First-principles data

formula & space group & system & theory & result \\
\hline
NaIrS$_{2}$(10$\bar{1}$0) surface & No. 164 & 12.6 Å thick layer & HSEsol & theoretical band-gap energy 1.2 eV \\
VSn(10$\bar{1}$1) surface & No. 191 & 7.6 Å thick layer & HISS & work function Φ 4.4 eV \\
TaMo & No. 129 & - & SevenNet-l3i5 (machine-learned potential) & mean atomic volume 17 Å^3/atom \\
InAuZrTe3 & Cmcm & (010) surface, 14.9 Å film & r2SCAN & surface energy σ 0.1 J m⁻² \\